Computed values

[r2SCAN meta-GGA] Fe2Se3 (space group Cc): average volume per atom = 24.4 Å3/atom
[r2SCAN meta-GGA] GdCo2B6 (space group Immm): K0 = 238 GPa